diantimony trioxide (space group P21/c), under biaxial strain of -3.6% in the (010) plane, other dimensions fixed by rVV10 -> calculated energy gap 2.2 eV [experimental value: unstrained Sb2O3 (senarmontite, Fd-3m): band gap 4.2 eV]
CaZn2P2 (space group P-3m1), +4.5% axial strain along [11-20] at fixed cross-section by GLLB-SC -> calculated energy gap 1.1 eV